Simulation summary

1. Au1 Hf1 Pd1 Pt1 (I4̄m2, no. 119): BEEF-vdW formation energy -0.8 eV atom⁻¹
2. ordered Hf₀.₅Zr₀.₅AgCuAl (P4̄m2, no. 115): PBEsol V/N 16 Å^3/atom